Calculated properties

crystal  space group  system  functional  density of states N(E) averaged over approximately EF ± 0.2 eV [states/eV per atom]
V₄NiGa(100)  Cmmm  t_film = 9.8 Å  MVS  0.979